formula & space group & case & method & remark & result \\
\hline
rutile phase of TiO2 & - & (110) film coherently strained by -1% in plane, Imma space group & GGA-PBEsol & not checked against measurements & strain energy E_strain relative to the zero-stress cell 11.0 meV per formula unit; average in-plane stress (tensile positive) -5.9 GPa \\
BN & F-43m & in shear on (111) along [-1-12], other stresses relaxed & r²SCAN & - & length of the most stretched B–N bond at 17.5% shear strain 1.609 angstrom; length of the most stretched B–N bond at 21% shear strain 1.639 angstrom; length of the most stretched B–N bond at 23.2% shear strain 1.679 angstrom; length of the most stretched B–N bond at 24% shear strain 1.702 angstrom; length of the most stretched B–N bond at 24.5% shear strain 1.717 angstrom; length of the most stretched B–N bond at 24.9% shear strain 1.760 angstrom \\